We ran r2SCAN+U on MgV2O5 (Cmcm) and found that its formation energy is -2.63 eV per atom.
We ran r2SCAN+rVV10, harmonic on cesium silver selenide (CsAgSe) (P6$_{3}$/mmc) and found that its root-mean-square displacement of Ag along one axis at 298 K by r2SCAN is 0.135 Å.